Simulation summary

Task: estimate the r2SCAN result for cubic MoFe₄Ni [F4̄3m].
Answer: NN Fe–Fe separation 2.34 Å, first-neighbor distance r(Fe–Ni) 2.74 Å and first-neighbor distance r(Mo–Fe) 2.74 Å

Q: What does r2SCAN give for trigonal Ti₃TaGa₂C₂ [P3m1]?
A: The total DOS at the Fermi energy calculated with SOC is 0.35 per eV per atom.

Q: What does HSE06 give for orthorhombic FrMgVF₆ [Imma]?
A: The calculated min. direct gap is 3.77 eV and the calculated electronic band gap E_g with SOC included is 3.76 eV.

Q: What does r2SCAN+rVV10 give for orthorhombic La₃CBi [Pnma]?
A: The electronic density of states at the Fermi level N(E_F) is 0.35 per eV per atom.